L10 PdFe (space group No. 123) by DFT-LDA -> volume per atom 12.7 Å3/atom
RuTaNbO6 (ruthenium tantalum niobium oxide) (space group No. 12) by DFT (PBEsol) -> volume per atom 11.3 Å3/atom
Mg2SnSiN4 (space group No. 5), +2.4% biaxial strain in the (001) plane by SevenNet-l3i5 (machine-learned potential) -> volume per atom 12.9 Å3/atom
Pb2ZrSnO6 (lead zirconium tin oxide) (space group No. 87), at 4 GPa by DFT (PBEsol) -> volume per atom 13.4 Å3/atom
Pb4SSe2Te (space group No. 160), +1% biaxial strain in the (0001) plane by GFN1-xTB (tight binding) -> volume per atom 26.3 Å3/atom
Ta-W-Ag compound Ta3W4Ag (space group No. 6) by EAM (force field) -> volume per atom 17.0 Å3/atom
Al3Nb3N8 (aluminum niobium nitride) (space group No. 6) by DFT (PBEsol) -> volume per atom 13.2 Å3/atom
Ca2ReCrO6 (calcium rhenium chromium oxide) (space group No. 225) by PBE+U -> volume per atom 11.9 Å3/atom